DFT results

LiGaS2 (space group I-42d)
functional: PBEsol
elastic stiffness coefficient c33: 63.75 GPa
elastic stiffness coefficient c44: 32.19 GPa
ω_max(Γ) of the simulation cell: 384.8 cm⁻¹
Poisson's ratio from the Hill-averaged bulk and shear moduli: 0.312
longitudinal sound velocity vl (polycrystalline): 5.079 km s⁻¹
polycrystalline shear wave velocity: 2.653 km s⁻¹